[PBEsol] yttrium-doped HfO₂ in the polar Pca2_1 phase, Y on 12.5% of cation sites with compensating V_O on 3.12% of O sites, no applied stress, one quasirandom Hf₂₈Y₄O₆₂ supercell, lowest-energy route found for polarity inversion of 32 f.u., path unconstrained (remark: not checked against measurements; its saddle is one of uniform reversal): ferroelectric switching barrier = 32.9 meV per formula unit
[CCSD(T)//PBE0-D3(BJ)] gas-phase reaction cyclo[CH2CHCHCH2CHCHCHCH] → cyclo[CHCHCHCHCHCHCHCH] + H2 (remark: not checked against measurements): reaction enthalpy ΔrH at T = 298 K = 93.4 kJ/mol
[RPBE] Si substituting for Mo at the asymmetric 60° grain boundary (-9 3 4)/(-5 -1 20) in C11b MoSi2, lowest arrangement found, 1.66 antisite atoms per nm² (remark: not checked against measurements): ⟨E_seg⟩ per antisite atom (bulk MoSi₂ substitutional reference, negative if bound) = -4.37 eV
[rev-vdW-DF2] S-substitutional H in freestanding ML 1T-PtS₂: stable defect charge q (EF = midgap) = 0.00 e